magnesium tin oxide MgSn₂O₃ [Pnma], (100) surface, outermost layer O, subsurface O and Sn by DFT-r2SCAN => surface energy 0.61 J/m2